Computed values

transition-state theory on ωB97M-V//r2SCAN+rVV10 gives TiCl4 adsorbed on a full inhibitor layer of acetic acid (bound by AcOH + OH* → C2H3O2* + H2O; 3.4 per nm²), less one molecule per cell, on amorphous SiO2 surface bearing 4.1 OH groups per nm² (1.45 nm² cell, gas at 10 Pa) (remark: not checked against measurements; one patch of a glass that a learned potential made; the slab has a lower form; with estimated vibrations) a log10 of the equilibrium fractional coverage by the intact molecule, ignoring reactions (250 °C) of -4.2.
transition-state theory on rev-vdW-DF2//r2SCAN+rVV10 predicts that HfI4 adsorbed on a full inhibitor layer of (dimethylamino)trimethylsilane (bound by SiMe3(NMe2) + H* → SiC3H9* + C2H7N; 2.5 per nm²), less one molecule per cell, on amorphous HfO2 surface bearing 6.7 OH groups per nm² (1.19 nm² cell, gas at 10 Pa) (remark: not checked against measurements; it binds more strongly between the inhibitors; one patch of a glass that a learned potential made; with estimated vibrations) has a log10 of the equilibrium fractional coverage by the intact molecule, ignoring reactions (250 °C) of -6.7.